Computed values

| compound | symmetry | theory | formation energy from the elements [eV atom⁻¹] |
|---|---|---|---|
| Cu3InSe6 | Cmmm, #65 | BEEF-vdW | -0.04 |